Calculated properties

Within DFT-r2SCAN, Nb$_{2}$BS MAX phase is found to have a B$_{0}$ of 191 GPa.

Within DFT-r2SCAN, tetragonal Ge$_{2}$SiAs$_{4}$ (space group I-4) is found to have a B$_{0}$ of 54 GPa.